DFT results

At the hybrid DFT (HSE06) level, chlorine at a substitutional site in diamond cubic Si (Fd3̄m) (minimum-energy configuration at every charge state) (remark: it may have changed its form) shows a strain-induced change in formation energy of the defect in charge state 0, most favourable orientation, (001) biaxial strain of -2% of 8 meV.